Simulation summary

SiO2(101) (α-cristobalite, 4.9 single silanols/nm²), reaction O-Sn(tBu)(NMe2)2* + H2O → O-Sn(tBu)(NMe2)(OH)* + HNMe2 (co-reactant's ligand exchange; following O-H* + Sn(tBu)(NMe2)3 → O-Sn(tBu)(NMe2)2* + HNMe2; the grafted Sn is bonded to one O of the surface), 1.63 nm² cell; HSE06-D3(BJ)//r²SCAN+rVV10 (remark: not checked against measurements); reactant adsorption energy (negative if bound) -0.70 eV; E(separated products) − E(separated reactants) -0.03 eV; net energy change from isolated reactants to isolated products at the most favorable site examined -0.28 eV; energy of the adsorbed products relative to the separated reactants, prior to desorption -0.59 eV; desorption energy of the gas-phase product 0.56 eV
HfO2 [#29], C-La pair (C_O–La_Hf), charge 0, spin 1/2, on the O site with 4 Hf at a mean 2.18 Å, about C1 symmetry, nucleus: O with 3 Hf at 2.01 to 2.22 Å, 2.81 Å from the atom with the most spin; r²SCAN on HSE06 geometries (remark: the electron may be partly the host's own; in a test radical the isotropic part was over 25% off the all-electron value); isotropic ¹⁷O HFCC -9.79 MHz; ¹⁷O anisotropic hfi parameter (A∥ − a)/2 -4.20 MHz